DFT results

compound; system; functional; remark; common logarithm of an upper bound on the high-pressure-limit rate constant in s⁻¹ at 200 °C; common logarithm of an upper bound on the high-pressure-limit rate constant in s⁻¹ at 300 °C; common logarithm of an upper bound on the high-pressure-limit rate constant in s⁻¹ at 400 °C
gas-phase reaction BH3(thf) → BH3 + THF; thf: tetrahydrofuran; a collision-limit estimate on ωB97M(2)//PBE0-D3(BJ); not checked against measurements; 8.0; 9.6; 10.8